Calculated properties

TiSi2/InAlP2(110) was studied in r2SCAN, where its interface energy equals 1.06 J/m².
Y3Ge5/Ge(111) was studied in r2SCAN, where its interface energy equals 0.332 J/m².